Calculated properties

Formula  System  Theory  Remark  Result
antipolar orthorhombic (Pbca) HfO2 with S on 6.25% of the anion sites  stress-free, Hf32O60S4 cell  r2SCAN+rVV10  not checked against measurements  shortest pseudocubic lattice parameter 5.040 angstrom; intermediate edge length of the pseudocubic cell 5.101 angstrom; long-axis lattice parameter of the pseudocubic cell 5.299 angstrom
vitreous CaMgSi2O6  one H2 molecule  PBE0-D3(BJ) on r2SCAN+rVV10 geometries  not checked against measurements; a learned potential made the glass; in some cells a lower path may be missing, or one of the path's saddles is unconfirmed, so the barrier may be too low  energy barrier for permeation from the gas phase to the highest saddle point on the most favourable path through the glass, median across 5 simulation cells 0.84 eV; activation energy for diffusion, from the most stable site to the top of the easiest path through the glass (median of 5 cells) 0.95 eV
gas-phase oxidative addition Ru(Me-amd)2(CO) + N2H4 → Ru(Me-amd)2(NH2)2(CO)  Me-amd: N,N'-dimethylacetamidinate  ωB97X-D3(BJ)  -  Hirshfeld charge of Ru in the first reactant 0.47 e; length of the N-N bond of the second reactant that undergoes reaction 1.42 angstrom; order of the reacting nitrogen-nitrogen bond in the second reactant from Mayer analysis 1.08; Hirshfeld partial charge on N at the reaction site of the second reactant -0.23 e
gaseous butyrolactone  name: γ-butyrolactone  binary-encounter-Bethe (BEB) theory on G0W0 levels//ωB97X-D3(BJ)  not checked against measurements  peak position of the electron-impact ionization cross section 85 eV
a-InGaZnO (In:Ga:Zn = 2:3:1)  O atom (neighbours Zn at 1.91 Å (which has 4 O), In at 2.09 Å (5 O), In at 2.11 Å (5 O); 2.46 Å from the defect) at an O vacancy (charge 0; the missing O was bonded to 2 In and 1 Ga; nearest metals Ga at 1.5 Å, In at 1.7 Å, In at 2.5 Å, Ga at 2.8 Å and Zn at 3.1 Å)  r2SCAN with a full core hole  such values missed their lab check; a learned potential made the glass  O K-edge XANES onset shift (same atom, with defect minus without) 0.08 eV; E_centroid(with defect) − E_centroid(without defect) for the same atom's O K-edge absorption -0.20 eV
single Sn adatom at a square-microfacet (A-type) step on the Ir(111) surface  -  transition-state theory on PBEsol with r2SCAN+rVV10's prefactor  the same calculation in r2SCAN+rVV10 missed its lab check on barriers  step-edge diffusion hop rate per path along the lower side of the step at 25 °C 220 s⁻¹; step-edge diffusion hop rate per path along the lower side of the step at 100 °C 25000 s⁻¹; step-edge diffusion hop rate per path along the lower side of the step at 250 °C 5.4e+06 s⁻¹; step-edge diffusion hop rate per path along the lower side of the step at 400 °C 1.1e+08 s⁻¹
rutile (TiO2)  rhenium incorporated on the titanium sublattice, μ_tot(q = +3) = 0 μB, μ_tot(q = +2) = 1 μB  DD-r2SCAN  depends on the cell's size; such values missed their lab check  Eem for electron capture at q = +3 (vertical, if radiative) 0.62 eV; vertical defect-to-conduction-band transition energy, initial charge +2 2.57 eV
hydroxylated α-cristobalite SiO2(101) with 4.9 single silanols per nm²  etch step (*NH)2(*O)SiF + HF(g) + NH3(g) → (*NH)(*O)SiF2···*NH2 + NH3(g) (HF adding across the Si-N back bond, with NH3 as the proton's relay; NH in place of two of the site's O neighbours), lateral cell area of 1.63 nm²  transition-state theory on ωB97M-V//r2SCAN+rVV10  r2SCAN+rVV10 missed its lab check on barriers; a higher saddle may lie on the way; the products lie above the transition state; the saddle covers only a later part of the step  log10 of the rate constant (s⁻¹) from the adsorbed state at 25 °C 3.7; log10 of the rate constant (s⁻¹) from the adsorbed state at 250 °C 7.5; log10 of the rate constant (s⁻¹) from the adsorbed state at 600 °C 9.6
non-centrosymmetric orthorhombic Pca21 Hf0.5Zr0.5O2 with S on 6.25% of the anion positions  unstressed, a single quasi-random Hf16Zr16O60S4 supercell, uniform P reversal in which polar and spacer layers trade places  r2SCAN+rVV10  -  average anion displacement during polarization switching, measured against the cations 0.661 angstrom; path-averaged effective charge of an anion -1.96 e
a single W adatom on Rh(111) with a quarter monolayer of C  -  RPBE  the same calculation in r2SCAN+rVV10 missed its lab check on metal adatoms; the adatom is metastable, as it's lower once it enters or rearranges the surface; the added element's arrangement is assumed  E_ads (vs. isolated atom, negative = bound) -7.241 eV
Mo substituting for Si at the coincidence interface of Si-terminated CoSi2(111) with two sheets of graphene  energetically preferred site, 1.10 nm² of interface per solute atom, supercell of 3:7 surface unit cells, rotated 10.9°, graphene strain 0.1% and 0.1%  r2SCAN+rVV10  an idealized interface, with no sites tried inside the graphene  minimum Mo-Co distance from the solute 2.31 angstrom; minimum Mo-Si distance from the solute 2.67 angstrom; q_Bader of the Mo solute 0.81 e; volume of the Voronoi polyhedron around the Mo solute 13.9 Å³
Ge(111):H with one H on every top-layer Ge atom, plus 9.6 adsorbed H per nm²  reaction H(g) → H(surface), lateral cell area of 1.25 nm²  rev-vdW-DF2//r2SCAN+rVV10  r2SCAN+rVV10 missed its lab check on metals; a rebuilt layer, which a real surface needn't reach  ΔEr averaged over coverage from 0 to this value -2.20 eV
InGaZnO4 (amorphous, 6.9 surface OH per nm²)  O atom (in C4H13N2OZr; bonded to H and Zr; accepting an H bond from O) of the adsorbed product of the step O-Zr(NMe2)3* + H2O → O-Zr(NMe2)2(OH)* + HNMe2 (earlier: Zr(NMe2)4 binds at O-H and loses NMe2 as HNMe2), adsorbed at a surface density of 0.86 × 10¹⁴ per cm²  r2SCAN on r2SCAN+rVV10 geometries  one small patch, and a learned potential made the glass; the surface is metastable, as it has a lower form; the product may have lower forms  Q_Bader of O (ground state) -1.32 e; net Bader charge of the core-ionized oxygen atom, core-hole charge included -0.98 e; increase in the adsorbate's Bader electron population with the core hole (an overestimate of the charge transfer) 0.18
diamond (C)  tin-nitrogen pair (Sn_C–N_C), minimum-energy configuration at every charge state  DFT (r2SCAN)  -  lowest principal value of the force dipole tensor at defect charge q = -1, Fermi level at the top of the valence band (positive when it dilates the crystal) 28.5 eV; intermediate principal value of the elastic dipole tensor (positive = expansive) for charge state -1, Fermi level at the VBM 48.8 eV; P_max(q = -1, EF = E_VBM), largest eigenvalue of the elastic dipole tensor (positive = expansion) 82.1 eV
ferroelectric orthorhombic HfO2  oxygen-zirconium pair (O_i–Zr_Hf), charge -1, spin 1/2, about C1 symmetry, nucleus: O with 1 O at 2.00 Å and 4 Hf at 2.07 to 2.88 Å, part of the defect and with the most spin  hybrid DFT (HSE06)  this charge is never the stable one; the electron may be partly the host's own  p-projected spin magnetization within the atom's PAW sphere 0.477 electrons
a-InGaZnO (In:Ga:Zn = 1:2:1)  O atom (bonded to 2 In and 2 Ga; 3.50 Å from the defect) at an O vacancy holding two H (charge 0; as two H on metals; the missing O was bonded to 2 In, 1 Ga and 1 Zn; nearest metals Zn at 2.1 Å, In at 2.2 Å, Ga at 2.3 Å, In at 2.4 Å and In at 3.3 Å)  DFT (r2SCAN)  not checked against measurements; a learned potential made the glass; with the core hole its sign may differ  initial-state chemical shift of the O 1s binding energy from its mean in the defect-free film 0.17 eV; O 1s BE shift (initial state only, same atom, defective minus pristine) 0.05 eV